1. a-InGaZnO₄, H atom (neighbours Ga at 1.77 Å (which has 3 O), In at 2.06 Å (5 O), In at 2.07 Å (5 O); nearest O at 2.44 and 2.69 Å; H at 2.27 Å) at an O vacancy holding two H (charge 0; as two H on metals; the missing O was bonded to 3 In and 1 Ga; nearest metals Ga at 1.7 Å, In at 2.1 Å, In at 2.3 Å, In at 2.6 Å and Zn at 3.4 Å): LAK on r2SCAN geometries (remark: such values missed their lab check, which had only other elements; a learned potential made the glass; the sign means little, as η is near 1) ²H quadrupole coupling constant C_Q 0.037 MHz, EFG asymmetry parameter η 0.92